Hf3TaCu4 in P4/mmm by WC → density of states within about 0.2 eV of the Fermi level 1.161 states/eV per atom
ordered In0.6Ga0.4P in R-3m by vdW-DF-cx (remark: doubtful: it includes the strain energy of another functional's geometry) → formation energy -0.03 eV per atom
ThSeF2 in Pmmn by SCAN → hole mass (harmonic mean over directions) 0.518 m_e
Nb3Co3Pt2 in Pmm2 by PBEsol+DMFT → largest lasting moment of a d shell in the paramagnet 0.916 μB, largest instantaneous moment of a d shell 1.733 μB, mass enhancement of the quasiparticles 2.195
Pb4Cd2Te5Se in C2/m, -3% biaxial strain in the (001) plane, other dimensions held by GGA-PBEsol → energy relative to the unstrained cell 19.03 meV/atom, mean in-plane stress, positive in tension -3.568 GPa
hcp argon in P63/mmc by rVV10 → elastic constant C33 9.74 GPa, elastic constant C44 2.11 GPa, Poisson's ratio (Hill average) 0.280 [expt.: Ar (solid, Fm-3m): Poisson's ratio = 0.27 (60 K, sonic)]
HfHgGa2 in P4/mmm by LDA → formation energy -0.33 eV per atom
Gd3Pt2AuIn3 in P-62m, lattice fixed to that of La3Pt2AuIn3 by PBEsol+U → net magnetic moment 2.44 μB per atom
Rb3AlF6 in I4/mmm by r²SCAN → mean electron effective mass 0.52 electron masses
AgCu2In5 in Cm, (001)-plane biaxial strain: -0.8% by PET-OMAD-S (machine-learned potential) → energy relative to the unstrained cell 0.569 meV/atom, mean in-plane stress, positive in tension -0.581 GPa
C2Cl6Br5SeTa in Cmc21 by MS1 → calculated smallest direct gap 2.094 eV
beta-TiIr in Pm-3m by AM05 → density of states within about 0.2 eV of the Fermi level 1.697 states/eV per atom
CaMgOS in P63mc by GGA-PBEsol → elastic Debye temperature 471.9 K
Mg3CoO6 in R-3, lattice fixed to that of Mg3IrO6 by GGA-PBEsol → spin polarisation near the Fermi level -77.77 %, largest spin moment on one atom 1.422 μB
CoNi4 in I4/m, shear strain of +3% between the [110] and [001] directions by r²SCAN → density of states within about 0.2 eV of the Fermi level 1.144 states/eV per atom, spin polarisation near the Fermi level -75.47 %, largest spin moment on one atom 2.004 μB, energy relative to the unstrained cell 4.330 meV/atom, shear stress 4.435 GPa
YSO in P1, Cm ordering, 64% unlike pairs by HSE → calculated band gap 3.47 eV
Nb6C in P-31m by HSEsol → density of states within about 0.2 eV of the Fermi level 0.668 states/eV per atom
CuGaBr4 in I-4 by r²SCAN → formation energy -0.91 eV per atom
Co6SiSb in P4/mmm, -1.5% strain applied along the [001] axis by SevenNet-l3i5 (machine-learned potential) → volume 11.9 Å³ per atom
SnAl2O4 in Cmcm by GGA-PBEsol → calculated band gap 1.74 eV
Hf2Nb3Te4 in Cm, +2.4% shear strain between [001] and [010] by GGA-PBEsol → density of states within about 0.2 eV of the Fermi level 0.446 states/eV per atom, energy relative to the unstrained cell 2.429 meV/atom, shear stress 1.456 GPa
TiAlB4 in P6/mmm, (11-20)-plane biaxial strain: -1.5% by r²SCAN → volume 8.3 Å³ per atom
Ti5Sn in Cmmm by r²SCAN → bulk modulus 118 GPa
phosphorus pentaselenide in C2/m by rev-vdW-DF2 → shear modulus (Hill average) 20.60 GPa, Young's modulus (Hill average) 49.89 GPa, Poisson's ratio (Hill average) 0.211